Formula & System & Theory & Remark & Result \\
\hline
bare (111) face of Al & one impact of a neutral 25 eV Ar atom, normal incidence, aimed 0.1 Å from the topmost Al atom, impact parameters 0.10 Å to top-layer Al and 1.54 Å to Al lying 2.5 Å below the top, slab temperature 0 K, depth measured from the topmost host atom (negative above it) & r2SCAN molecular dynamics & one trajectory, not a mean & kinetic energy of the projectile (at 68.5 fs) 0.01 eV; kinetic energy of the projectile (at 111.9 fs) 0.09 eV; kinetic energy of the projectile (at 154.7 fs) 0.32 eV; kinetic energy of the projectile (at 197.6 fs) 0.70 eV; kinetic energy of the projectile (at 256 fs) 1.27 eV; kinetic energy of the projectile (at 283.3 fs) 1.35 eV \\
amorphous SiO2 with 2.1 OSiMe3 and 2.1 OH groups per nm² & one impact of a neutral 25 eV Ar atom, incidence along the surface normal, impact parameter 1.65 Å with respect to H at height 1.5 Å and 0.92 Å with respect to O at depth 1.2 Å, surface temperature 0 K, depth counted downward from the top host atom & r2SCAN molecular dynamics & the total energy wasn't well conserved; one trajectory, not a mean; a learned potential made the glass & kinetic energy of the projectile (at 37.4 fs) 17.49 eV; kinetic energy of the projectile (at 40 fs) 14.88 eV; kinetic energy of the projectile (at 77 fs) 5.50 eV; kinetic energy of the projectile (at 136.3 fs) 2.45 eV; kinetic energy of the projectile (at 225 fs) 1.14 eV; kinetic energy of the projectile (at 330.9 fs) 0.79 eV \\
hydroxylated monoclinic HfO2(-111), with 2.3 terminal OH and 2.3 bridging OH per nm², after adding 6.1 HF per nm² & one impact of a neutral 25 eV Ar atom, along the surface normal, aiming point 0.1 Å from the uppermost Hf atom, trajectory missing H 0.9 Å above the top by 1.56 Å and H 0.8 Å above the top by 1.62 Å, 0 K slab, at the instant of maximum force on the projectile & r2SCAN molecular dynamics & the total energy wasn't well conserved; one trajectory, not a mean & kinetic energy of the projectile 11.82 eV \\
unsupported monolayer h-BN & one impact of a neutral 50 eV Ar atom, incident at 75° from the normal, on a line that passes 1.75 Å from N at the top and 1.78 Å from B at the top, slab at 0 K, depths below the host's highest atom, negative above it & r2SCAN molecular dynamics & one trajectory, not a mean & kinetic energy of the projectile (at 108.9 fs) 45.56 eV \\
bare Ge(100), with buckled dimers (p(2×2)) & one impact of a neutral 15 eV Ar atom, incident along the normal, on a line that passes 1.00 Å from Ge 1.6 Å below the top and 1.57 Å from Ge 3.0 Å below the top, slab at 0 K, depths below the host's highest atom, negative above it & r2SCAN molecular dynamics & one trajectory, not a mean & kinetic energy of the projectile (at 1.3 fs) 15.03 eV; kinetic energy of the projectile (at 8.9 fs) 14.99 eV; kinetic energy of the projectile (at 16.6 fs) 14.66 eV; kinetic energy of the projectile (at 24.4 fs) 13.24 eV; kinetic energy of the projectile (at 33 fs) 9.42 eV; kinetic energy of the projectile (at 39.2 fs) 6.40 eV \\
pristine (100) facet of TiN & one impact of a neutral 5 eV H atom, polar angle 0°, impact parameter 1.08 Å relative to the outermost N and 1.12 Å relative to Ti 0.2 Å below the top, 0 K, depth referenced to the highest host atom (negative above) & r2SCAN molecular dynamics & the total energy wasn't well conserved; one trajectory, not a mean; leaves out the loss to the electrons, which may be larger & kinetic energy of the projectile (at 0.3 fs) 5.49 eV; kinetic energy of the projectile (at 2.2 fs) 5.84 eV; kinetic energy of the projectile (at 4.1 fs) 5.92 eV; kinetic energy of the projectile (at 6 fs) 4.20 eV; kinetic energy of the projectile (at 8.7 fs) 3.23 eV; kinetic energy of the projectile (at 11.2 fs) 2.92 eV \\
bare (110) face of Cu & one impact of a neutral 25 eV Ar atom, normally incident, aimed 1.25 Å from a top-layer Cu atom and 1.01 Å from one 1.1 Å deep, substrate temperature 0 K, depths relative to the highest substrate atom, negative above it & r2SCAN molecular dynamics & one trajectory, not a mean & kinetic energy of the projectile (at 41.4 fs) 4.53 eV; kinetic energy of the projectile (at 43.4 fs) 3.22 eV; kinetic energy of the projectile (at 65 fs) 1.90 eV; kinetic energy of the projectile (at 83.8 fs) 2.90 eV; kinetic energy of the projectile (at 117.3 fs) 3.23 eV; kinetic energy of the projectile (at 133.7 fs) 3.23 eV \\
F-terminated Si(100)-(2×1) (one F per dimer atom) & one impact of a neutral 25 eV Cl atom, incidence normal to the surface, impact site 0.1 Å from the uppermost Si atom, passing 0.59 Å from F sitting 1.5 Å above the top and 0.10 Å from Si sitting at the top, target at 0 K, depths relative to the host's topmost atom, positive down & r2SCAN molecular dynamics & one trajectory, not a mean & kinetic energy of the projectile (at 0.8 fs) 25.12 eV; kinetic energy of the projectile (at 6.2 fs) 25.08 eV; kinetic energy of the projectile (at 11.6 fs) 24.33 eV; kinetic energy of the projectile (at 17.3 fs) 19.10 eV; kinetic energy of the projectile (at 21 fs) 13.40 eV; kinetic energy of the projectile (at 25.3 fs) 9.41 eV \\
rearranged form of amorphous Si3N4 with F and NH & one impact of a neutral 25 eV Ne atom, incident along the normal, aimed at a point 0.1 Å from the highest Si atom, on a line that passes 0.69 Å from F 0.6 Å above the top and 0.10 Å from Si 0.8 Å below the top, slab at 0 K, depths below the host's highest atom, negative above it & r2SCAN molecular dynamics & one trajectory, not a mean; a learned potential made the glass & kinetic energy of the projectile (at 31.6 fs) 5.15 eV; kinetic energy of the projectile (at 40.6 fs) 5.43 eV; kinetic energy of the projectile (at 49.6 fs) 4.89 eV; kinetic energy of the projectile (at 64.6 fs) 0.65 eV; kinetic energy of the projectile (at 87.1 fs) 0.82 eV \\
monolayer MoS2 & one impact of a neutral 25 eV F atom, θ_in = 0°, aimed 0.1 Å from the uppermost Mo atom along a line 1.77 Å and 1.80 Å from top S atoms, surface at 0 K, depth below the host's top atom, negative if above & r2SCAN molecular dynamics & one trajectory, not a mean & kinetic energy of the projectile (at 0.6 fs) 25.47 eV; kinetic energy of the projectile (at 4.5 fs) 25.56 eV; kinetic energy of the projectile (at 8.4 fs) 25.29 eV; kinetic energy of the projectile (at 12.4 fs) 23.30 eV; kinetic energy of the projectile (at 16.6 fs) 19.04 eV; kinetic energy of the projectile (at 22.2 fs) 1.25 eV \\